Computed values

[r2SCAN+U] KMnO2 (space group P21/m): bulk modulus K = 66 GPa
[r2SCAN+rVV10] Bi5CsS8 (space group C2/m, No. 12): bulk modulus K = 35 GPa